{"compound": "methylated amorphous SiO2 (a model of SiOCH), with 2.8 Si-CH3 and 1.4 OH per nm²", "system": "reaction O-H* + HfCp(NMe2)3 → O-Hf(C5H5)(NMe2)2* + HNMe2 (HfCp(NMe2)3 = (cyclopentadienyl)tris(dimethylamido)hafnium), 1.45 nm² cell", "method": "r2SCAN+rVV10", "remark": "not checked against measurements; one patch of a glass that a learned potential made; the slab may have a lower form", "energy of the adsorbed products relative to the separated reactants [eV]": -2.14, "net reaction energy with reactants and products at infinite separation [eV]": -1.51, "product desorption energy [eV]": 0.63}